Relaxed structures from a DFT study of the step HfCl4 → HfCl3* + Cl* on bare rutile SnO2(110)

They can include metastable forms, forms that only their symmetry keeps from distorting, and reference structures, such as a clean host or a free molecule. Many lattices were held, and may come from another functional. Learned potentials proposed many of the starting structures, and made any amorphous part.

A slab (4 Cl, 1 Hf, 96 O and 48 Sn atoms), relaxed in r2SCAN+rVV10 with the first 72 atoms held:
149
Lattice="11.7086 0 0 4.0184 10.9974 0 0 0 26" pbc="T T F"
O 7.163 0.916 4.75
O 9.784 2.749 4.75
O 12.405 4.582 4.75
O 3.318 6.415 4.75
O 5.939 8.248 4.75
O 8.56 10.081 4.75
Sn 5.852 0 5.914
Sn 8.473 1.833 5.914
Sn 11.095 3.666 5.914
Sn 13.716 5.498 5.914
Sn 4.628 7.331 5.914
Sn 7.25 9.164 5.914
O 9.682 0.104 6.035
O 4.644 1.728 6.036
O 12.303 1.937 6.035
O 7.265 3.561 6.036
O 3.216 3.77 6.035
O 9.886 5.394 6.036
O 5.837 5.603 6.035
O 12.507 7.226 6.036
O 8.458 7.436 6.035
O 3.42 9.059 6.036
O 11.079 9.269 6.035
O 6.041 10.892 6.036
Sn 11.706 0 6.32
Sn 2.619 1.833 6.32
Sn 5.24 3.666 6.32
Sn 7.861 5.498 6.32
Sn 10.482 7.331 6.32
Sn 13.104 9.164 6.32
O 7.163 0.916 7.366
O 9.784 2.749 7.366
O 12.405 4.582 7.366
O 3.318 6.415 7.366
O 5.939 8.248 7.366
O 8.56 10.08 7.366
O 11.706 0 8.306
O 2.619 1.833 8.306
O 5.24 3.666 8.306
O 7.861 5.499 8.306
O 10.482 7.332 8.306
O 13.103 9.165 8.306
Sn 7.163 0.916 9.384
Sn 9.784 2.749 9.384
Sn 12.405 4.582 9.384
Sn 3.317 6.415 9.384
Sn 5.939 8.248 9.384
Sn 8.56 10.081 9.384
O 9.226 0.756 9.495
O 5.099 1.077 9.494
O 11.847 2.589 9.495
O 7.72 2.91 9.494
O 2.76 4.421 9.495
O 10.341 4.743 9.494
O 5.381 6.254 9.495
O 12.962 6.576 9.494
O 8.002 8.087 9.495
O 3.875 8.409 9.494
O 10.623 9.92 9.495
O 6.496 10.242 9.494
Sn 1.308 0.916 9.648
Sn 3.929 2.749 9.648
Sn 6.551 4.582 9.648
Sn 9.172 6.415 9.648
Sn 11.793 8.248 9.648
Sn 14.414 10.081 9.648
O 11.706 0 10.916
O 2.619 1.833 10.916
O 5.24 3.666 10.916
O 7.861 5.498 10.916
O 10.482 7.331 10.916
O 13.104 9.164 10.916
O 7.16 0.88 11.498
O 9.794 2.754 11.48
O 12.397 4.607 11.502
O 3.271 6.413 11.477
O 5.958 8.259 11.467
O 8.594 10.071 11.505
Sn 4.629 7.326 12.696
Sn 5.852 0.005 12.835
Sn 8.466 1.827 12.754
Sn 11.112 3.672 12.797
Sn 13.696 5.481 12.826
Sn 7.263 9.174 12.778
O 9.655 0.161 12.891
O 4.683 1.676 12.906
O 12.269 1.986 12.899
O 7.297 3.5 12.885
O 3.179 3.824 12.902
O 9.916 5.34 12.891
O 5.798 5.658 12.87
O 8.411 7.483 12.895
O 3.463 9.007 12.863
Sn 13.125 9.181 12.946
O 6.088 10.837 12.889
Sn 0.012 -0.001 13.003
Sn 2.621 1.835 13.016
Sn 5.239 3.666 13.01
Sn 7.852 5.485 13.002
O 12.534 7.19 12.987
Sn 10.46 7.317 12.951
O 11.054 9.308 12.986
O 9.766 2.758 14.069
O 3.35 6.443 14.068
O 5.904 8.248 14.071
O 7.185 0.912 14.158
O 12.397 4.579 14.198
O 8.56 10.062 14.166
O 2.617 1.814 15.031
O 5.257 3.689 15.029
O 7.828 5.497 15.025
O 10.398 7.281 14.988
O 13.2 9.224 14.987
O 4.043 10.951 15.027
Sn 9.783 2.783 16.048
Sn 3.352 6.388 16.047
Sn 11.849 8.176 16.033
Sn 5.906 8.26 16.055
Sn 7.165 0.96 16.204
O 13.039 6.576 16.195
Sn 8.516 10.095 16.21
O 9.222 0.808 16.258
O 5.136 1.025 16.266
O 11.767 2.601 16.279
O 2.781 4.484 16.256
Sn 12.421 4.561 16.326
O 10.335 4.742 16.28
O 7.948 8.107 16.253
O 7.792 2.902 16.352
O 5.356 6.333 16.385
O 3.849 8.35 16.418
O 10.63 9.914 16.381
O 6.471 10.168 16.357
Sn 1.291 0.926 16.489
Sn 3.936 2.747 16.467
Sn 6.553 4.586 16.497
Sn 9.12 6.408 16.451
Sn 14.426 10.127 16.462
O 2.625 1.821 17.639
O 10.558 7.569 17.599
O 12.855 9.174 17.614
O 5.261 3.641 17.652
O 7.854 5.548 17.682
O 15.694 10.99 17.683
Hf 11.095 9.234 18.635
Cl 12.414 4.727 18.676
Cl 7.346 0.757 18.754
Cl 8.634 9.846 18.753
Cl 11.505 8.646 20.823

A slab (4 Cl, 1 Hf, 96 O and 48 Sn atoms), relaxed in rev-vdW-DF2 with the first 72 atoms held:
149
Lattice="11.7086 0 0 4.0184 10.9974 0 0 0 26" pbc="T T F"
O 7.163 0.916 4.75
O 9.784 2.749 4.75
O 12.405 4.582 4.75
O 3.318 6.415 4.75
O 5.939 8.248 4.75
O 8.56 10.081 4.75
Sn 5.852 0 5.914
Sn 8.473 1.833 5.914
Sn 11.095 3.666 5.914
Sn 13.716 5.498 5.914
Sn 4.628 7.331 5.914
Sn 7.25 9.164 5.914
O 9.682 0.104 6.035
O 4.644 1.728 6.036
O 12.303 1.937 6.035
O 7.265 3.561 6.036
O 3.216 3.77 6.035
O 9.886 5.394 6.036
O 5.837 5.603 6.035
O 12.507 7.226 6.036
O 8.458 7.436 6.035
O 3.42 9.059 6.036
O 11.079 9.269 6.035
O 6.041 10.892 6.036
Sn 11.706 0 6.32
Sn 2.619 1.833 6.32
Sn 5.24 3.666 6.32
Sn 7.861 5.498 6.32
Sn 10.482 7.331 6.32
Sn 13.104 9.164 6.32
O 7.163 0.916 7.366
O 9.784 2.749 7.366
O 12.405 4.582 7.366
O 3.318 6.415 7.366
O 5.939 8.248 7.366
O 8.56 10.08 7.366
O 11.706 0 8.306
O 2.619 1.833 8.306
O 5.24 3.666 8.306
O 7.861 5.499 8.306
O 10.482 7.332 8.306
O 13.103 9.165 8.306
Sn 7.163 0.916 9.384
Sn 9.784 2.749 9.384
Sn 12.405 4.582 9.384
Sn 3.317 6.415 9.384
Sn 5.939 8.248 9.384
Sn 8.56 10.081 9.384
O 9.226 0.756 9.495
O 5.099 1.077 9.494
O 11.847 2.589 9.495
O 7.72 2.91 9.494
O 2.76 4.421 9.495
O 10.341 4.743 9.494
O 5.381 6.254 9.495
O 12.962 6.576 9.494
O 8.002 8.087 9.495
O 3.875 8.409 9.494
O 10.623 9.92 9.495
O 6.496 10.242 9.494
Sn 1.308 0.916 9.648
Sn 3.929 2.749 9.648
Sn 6.551 4.582 9.648
Sn 9.172 6.415 9.648
Sn 11.793 8.248 9.648
Sn 14.414 10.081 9.648
O 11.706 0 10.916
O 2.619 1.833 10.916
O 5.24 3.666 10.916
O 7.861 5.498 10.916
O 10.482 7.331 10.916
O 13.104 9.164 10.916
O 7.162 0.876 11.518
O 9.798 2.755 11.503
O 12.395 4.609 11.525
O 3.267 6.413 11.501
O 5.959 8.259 11.489
O 8.596 10.068 11.527
Sn 4.627 7.327 12.727
Sn 8.468 1.829 12.781
Sn 11.113 3.675 12.837
Sn 7.262 9.174 12.812
Sn 5.852 0.005 12.867
O 9.657 0.161 12.924
O 4.682 1.678 12.934
O 12.27 1.985 12.937
O 7.295 3.502 12.913
O 3.18 3.824 12.935
O 9.913 5.343 12.92
Sn 13.692 5.481 12.865
O 5.798 5.658 12.905
O 8.41 7.482 12.926
O 3.462 9.01 12.891
O 6.087 10.839 12.917
Sn 0.011 0 13.042
Sn 5.239 3.667 13.048
Sn 7.852 5.486 13.041
O 12.532 7.193 13.025
Sn 10.46 7.319 12.978
Sn 13.125 9.182 12.974
O 11.054 9.308 13.024
Sn 2.622 1.835 13.054
O 9.761 2.76 14.12
O 3.349 6.448 14.121
O 5.9 8.249 14.124
O 7.187 0.913 14.205
O 8.56 10.062 14.217
O 12.396 4.581 14.256
O 10.392 7.283 15.04
O 13.207 9.222 15.04
O 2.624 1.803 15.092
O 5.26 3.687 15.09
O 7.831 5.492 15.088
O 4.053 10.935 15.091
Sn 9.784 2.781 16.113
Sn 3.352 6.388 16.114
Sn 11.847 8.178 16.096
Sn 5.905 8.259 16.123
O 9.228 0.802 16.323
Sn 7.172 0.949 16.268
O 5.14 1.022 16.34
O 11.772 2.596 16.346
O 2.784 4.478 16.329
O 13.037 6.573 16.29
O 7.95 8.102 16.325
Sn 8.523 10.087 16.279
O 7.793 2.897 16.443
Sn 12.424 4.558 16.423
O 10.341 4.741 16.361
Sn 3.941 2.742 16.538
O 5.359 6.329 16.477
Sn 9.124 6.406 16.534
O 3.851 8.347 16.523
O 10.635 9.907 16.468
Sn 14.429 10.121 16.547
O 6.476 10.166 16.455
Sn 1.293 0.921 16.564
Sn 6.557 4.584 16.576
O 2.626 1.823 17.736
O 10.565 7.557 17.691
O 12.864 9.165 17.707
O 5.263 3.636 17.752
O 7.858 5.546 17.788
O 15.693 10.995 17.788
Hf 11.104 9.224 18.741
Cl 12.417 4.703 18.791
Cl 7.361 0.748 18.853
Cl 8.642 9.836 18.855
Cl 11.521 8.622 20.935

A slab (4 Cl, 1 Hf, 96 O and 48 Sn atoms), relaxed in PBEsol with the first 72 atoms held:
149
Lattice="11.7086 0 0 4.0184 10.9974 0 0 0 26" pbc="T T F"
O 7.163 0.916 4.75
O 9.784 2.749 4.75
O 12.405 4.582 4.75
O 3.318 6.415 4.75
O 5.939 8.248 4.75
O 8.56 10.081 4.75
Sn 5.852 0 5.914
Sn 8.473 1.833 5.914
Sn 11.095 3.666 5.914
Sn 13.716 5.498 5.914
Sn 4.628 7.331 5.914
Sn 7.25 9.164 5.914
O 9.682 0.104 6.035
O 4.644 1.728 6.036
O 12.303 1.937 6.035
O 7.265 3.561 6.036
O 3.216 3.77 6.035
O 9.886 5.394 6.036
O 5.837 5.603 6.035
O 12.507 7.226 6.036
O 8.458 7.436 6.035
O 3.42 9.059 6.036
O 11.079 9.269 6.035
O 6.041 10.892 6.036
Sn 11.706 0 6.32
Sn 2.619 1.833 6.32
Sn 5.24 3.666 6.32
Sn 7.861 5.498 6.32
Sn 10.482 7.331 6.32
Sn 13.104 9.164 6.32
O 7.163 0.916 7.366
O 9.784 2.749 7.366
O 12.405 4.582 7.366
O 3.318 6.415 7.366
O 5.939 8.248 7.366
O 8.56 10.08 7.366
O 11.706 0 8.306
O 2.619 1.833 8.306
O 5.24 3.666 8.306
O 7.861 5.499 8.306
O 10.482 7.332 8.306
O 13.103 9.165 8.306
Sn 7.163 0.916 9.384
Sn 9.784 2.749 9.384
Sn 12.405 4.582 9.384
Sn 3.317 6.415 9.384
Sn 5.939 8.248 9.384
Sn 8.56 10.081 9.384
O 9.226 0.756 9.495
O 5.099 1.077 9.494
O 11.847 2.589 9.495
O 7.72 2.91 9.494
O 2.76 4.421 9.495
O 10.341 4.743 9.494
O 5.381 6.254 9.495
O 12.962 6.576 9.494
O 8.002 8.087 9.495
O 3.875 8.409 9.494
O 10.623 9.92 9.495
O 6.496 10.242 9.494
Sn 1.308 0.916 9.648
Sn 3.929 2.749 9.648
Sn 6.551 4.582 9.648
Sn 9.172 6.415 9.648
Sn 11.793 8.248 9.648
Sn 14.414 10.081 9.648
O 11.706 0 10.916
O 2.619 1.833 10.916
O 5.24 3.666 10.916
O 7.861 5.498 10.916
O 10.482 7.331 10.916
O 13.104 9.164 10.916
O 7.161 0.877 11.51
O 9.796 2.754 11.493
O 12.396 4.608 11.516
O 3.268 6.412 11.49
O 5.961 8.259 11.478
O 8.597 10.069 11.518
Sn 4.629 7.326 12.706
Sn 8.467 1.827 12.765
Sn 11.113 3.673 12.816
Sn 13.694 5.48 12.846
Sn 7.265 9.174 12.792
Sn 5.853 0.005 12.854
O 9.658 0.159 12.908
O 4.682 1.678 12.919
O 12.27 1.983 12.916
O 7.295 3.502 12.896
O 3.18 3.822 12.918
O 9.914 5.343 12.904
O 5.8 5.657 12.886
O 8.412 7.48 12.911
O 3.462 9.009 12.874
O 6.088 10.839 12.9
Sn 2.621 1.834 13.032
Sn 5.239 3.667 13.026
Sn 7.853 5.484 13.019
O 12.532 7.192 13.009
Sn 10.46 7.319 12.965
Sn 13.126 9.181 12.96
O 11.056 9.306 13.008
Sn 4.032 10.995 13.02
O 9.763 2.759 14.089
O 3.351 6.445 14.088
O 5.903 8.248 14.091
O 7.188 0.912 14.18
O 12.398 4.578 14.226
O 8.561 10.059 14.19
O 10.398 7.278 15.016
O 13.207 9.219 15.015
O 2.622 1.806 15.057
O 5.26 3.688 15.055
O 7.833 5.49 15.053
O 4.053 10.939 15.055
Sn 9.785 2.779 16.074
Sn 3.356 6.386 16.073
Sn 11.854 8.17 16.064
Sn 5.907 8.257 16.082
Sn 7.173 0.95 16.237
Sn 8.524 10.084 16.245
O 9.23 0.805 16.298
O 5.142 1.017 16.302
O 11.769 2.594 16.314
O 2.788 4.482 16.296
O 10.341 4.734 16.328
O 13.044 6.569 16.253
O 7.948 8.1 16.294
O 7.798 2.894 16.406
Sn 12.427 4.552 16.376
O 5.358 6.332 16.438
O 10.636 9.906 16.424
O 6.478 10.16 16.414
Sn 1.295 0.919 16.515
Sn 3.943 2.742 16.491
Sn 6.558 4.582 16.525
Sn 9.124 6.4 16.486
O 3.854 8.344 16.474
Sn 14.433 10.122 16.498
O 10.561 7.561 17.642
O 2.626 1.822 17.674
O 5.267 3.633 17.689
O 7.855 5.542 17.725
O 12.863 9.171 17.657
O 15.703 10.986 17.725
Cl 12.424 4.695 18.726
Hf 11.1 9.232 18.668
Cl 7.348 0.74 18.791
Cl 8.653 9.839 18.792
Cl 11.486 8.686 20.872
